Computed values

With r2SCAN meta-GGA, we obtain for an O atom (bonded to 1 Ga and 3 Zn; 3.76 Å from the defect) at interstitial H (charge -1; as a hydroxyl; nearest metals In at 2.5 Å, In at 2.5 Å, In at 2.7 Å, Zn at 2.8 Å and Zn at 2.8 Å) in amorphous InGaZnO4 (cooled at 3 K/ps) (remark: not checked against measurements; a learned potential made the glass; it may ionize in a larger cell; metals trap two of the electrons, and in HSE06 such forms are almost never as stable as charge +1; includes a lasting rearrangement of the glass; without the cell's charged background, about 0.2 eV higher per unit of positive charge; with the core hole its sign may differ) an initial-state O 1s binding-energy shift (relative to its element's mean in the defect-free film) of 0.11 eV and an initial-state O 1s binding-energy shift (relative to the same atom without the defect) of 0.39 eV.